- gas-phase DEA reaction (SiCl3)2O + e⁻ → SiCl3OSiCl2⁻ + Cl, parent molecule: hexachlorodisiloxane: r2SCAN-D4//ωB97X-D3(BJ) (remark: not checked against measurements) thermochemical threshold at 0 K 1.87 eV
- gas-phase dissociative ionization e⁻ + TeHMe → TeH⁺ + CH3 + 2 e⁻: PBE0-D3(BJ)//ωB97X-D3(BJ) (remark: not checked against measurements) thermochemical threshold at 0 K 11.26 eV
- ion-pair production in the gas phase (e + NbCl5(CO) → NbCl4(CO)⁺ + Cl⁻ + e): B2GP-PLYP-D3(BJ)//ωB97X-D3(BJ) (remark: not checked against measurements) thermochemical threshold at 0 K 7.08 eV
- gas-phase dissociative ionization e⁻ + hfac → CF3CCHC(O)CF3⁺ (rearranged) + O + 2 e⁻, parent molecule: the neutral radical of the hexafluoroacetylacetonato ligand: PBE0-D3(BJ)//ωB97X-D3(BJ) (remark: not checked against measurements) thermochemical threshold at 0 K 13.73 eV
- gas-phase dissociative electron attachment e⁻ + ZnPh2 → ZnPh + Ph⁻: ωB97M-V//ωB97X-D3(BJ) (remark: not checked against measurements) thermochemical threshold at 0 K 2.45 eV
- gas-phase dissociative electron attachment e⁻ + GaMe2(OSiH3) → GaMe2 + SiH3O⁻: CCSD(T)//ωB97X-D3(BJ) (remark: not checked against measurements) thermochemical threshold at 0 K 1.81 eV
- reaction GeCl4(py)(g) + e⁻ → GeCl3(py)(g) + Cl⁻(g), py: pyridine: ωB97M-V//ωB97X-D3(BJ) (remark: not checked against measurements) thermochemical threshold at 0 K -0.27 eV
- fragmentation of a free CaF molecule into Ca⁺ + F⁻ by inelastic electron scattering: PBE0-D3(BJ)//ωB97X-D3(BJ) (remark: not checked against measurements) thermochemical threshold at 0 K 8.31 eV